Computed values

| Formula | Symmetry | Method | Remark | Result |
|---|---|---|---|---|
| ordered Hf0.5Zr0.5Ge0.5Si0.5O4 | I-4 | PBE | doubtful: it includes the strain energy of another functional's geometry | E_form -2.77 eV atom⁻¹ |
| ScSbSeTe2 | R3m | PET-OMAD-S+D3(BJ) (machine-learned potential) | - | bulk modulus 48 GPa |